DFT results

With ωB97M-V with measured sublimation enthalpies and rev-vdW-DF2's formation energy of the solid, we obtain for 3 Ni(CO)4 + Al(CH3)3 → Ni3Al + 12 CO + 3 CH3 (Ni3Al solid, all other species gaseous) (remark: this method missed its lab check) a reaction enthalpy at 298 K of 5.80 eV.